Benchmark for LuAlO3 (Pnma)

### Lattice thermal conductivity at 300 K
| source | value | notes |
|---|---|---|
| experiment | 11 W/(m K) | thermal conductivity, perovskite, 298 K, undoped, average of literature values |
| Boltzmann equation in PET-MAD, on a structure that the potential relaxed and DFT didn't, by the Boltzmann equation in a learned potential | 10.34 W/(m K) | calculated |